Calculated properties

r²SCAN+rVV10 with HSE06 band edges predicts that S_i in RhSF in No. 156 (remark: further charges may be stable) has a number of unpaired electrons per defect of charge 0 of 0.00 and a number of unpaired electrons per defect of charge -1 of 1.